ZrTiFe4 in F-43m was studied in AM05 (remark: doubtful), where its magnetic moment equals 0.9 μ_B/atom.

Within r2SCAN+rVV10, Ti2Co2Ag in Immm, no. 71 is found to have a magnetic moment of 0.1 μ_B/atom.

MnFeZn4 in P4/mmm, no. 123 (uniaxial strain ε = +1.6% along [100]) was studied in LDA, where its magnetic moment equals 0.8 μ_B/atom.

ErMnIr4 in F-43m, no. 216 (with the lattice vectors of ErMnCo4) was studied in PBEsol, where its magnetic moment equals 1.1 μ_B/atom.

Within TM, MnFe2Co3 in P4/mmm, no. 123 is found to have a magnetic moment of 2.3 μ_B/atom.

Ru2Ni2GeSi in P4mm, no. 99 was studied in optB88-vdW, where its magnetic moment equals 0.2 μ_B/atom.

Within optB88-vdW, Mn2CoMoO6 in R3, no. 146 (remark: doubtful) is found to have a magnetic moment of 0.5 μ_B/atom.

FeRhSi2 in P4/mmm, no. 123 (with the lattice vectors of FeCoSi2) was studied in HSE06, where its magnetic moment equals 0.3 μ_B/atom.

HfVS2Te2 in P-6m2, no. 187 was studied in r2SCAN+rVV10+SOC, where its magnetic moment equals 0.2 μ_B/atom.

As measured, unstrained MnAlGe (Cu2Sb type, P4/nmm) has a saturation moment per atom of 0.567 μB (spontaneous moment). Within rev-vdW-DF2, Cu2Sb-type MnAlGe in P4/nmm (+2% biaxial strain in the (110) plane, other dimensions held) is found to have a magnetic moment of 0.7 μ_B/atom.

FeNiZn2 in P4/mmm, no. 123 was studied in vdW-DF, where its magnetic moment equals 0.6 μ_B/atom.

Experimentally, unstrained Fe (bcc ferrite (α)) has a saturation moment per atom of 2.22 μB. Within PBEsol+SOC, A15 Fe in Pm-3n (-1.2% biaxial strain in the (001) plane) (remark: doubtful: the result may owe much to the strain of another method's geometry) is found to have a magnetic moment of 2.3 μ_B/atom.

Within LDA, MgMoCl6 in R-3, no. 148 is found to have a magnetic moment of 0.2 μ_B/atom.

Within HSE12, ErPtBi in F-43m (on the lattice of ErPtSb) (remark: doubtful: the run may have ended in a false, metastable or unconverged electronic or spin state) is found to have a magnetic moment of 1.0 μ_B/atom.

TiNi3 in Pm-3m, no. 221 (with the lattice vectors of TiRh3) was studied in r2SCAN+rVV10, where its magnetic moment equals 0.0 μ_B/atom.

Zr2VMo in R-3m, no. 166 was studied in r2SCAN, where its magnetic moment equals 0.0 μ_B/atom.

In experiments on unstrained MnCo2Al (Fm-3m), the saturation moment per atom is 1 μB. Within HSE12s, MnCo2Al in Fm-3m (+0.8% biaxial strain in the (001) plane) is found to have a magnetic moment of 2.0 μ_B/atom.

VMg3Se4 in P-43m, no. 215 was studied in vdW-DF-cx, where its magnetic moment equals 0.4 μ_B/atom.

Within OFR2, Mn2C in I4/mcm, no. 140 is found to have a magnetic moment of 1.2 μ_B/atom.

Within HSE06, Hf2Mn3Fe in R-3m, no. 166 is found to have a magnetic moment of 1.8 μ_B/atom.

BaSrCaFeO6 in F-43m was studied in r2SCAN+rVV10, where its magnetic moment equals 0.4 μ_B/atom.

SrCr2C2 in I4/mmm, no. 139 was studied in PBEsol, where its magnetic moment equals 0.1 μ_B/atom.

Within SCAN, TaNiP in P6_3/mmc, no. 194 (with the lattice vectors of HfNiP) is found to have a magnetic moment of 0.0 μ_B/atom.

Within PBEsol, zircon DyVO4 is found to have a magnetic moment of 0.8 μ_B/atom.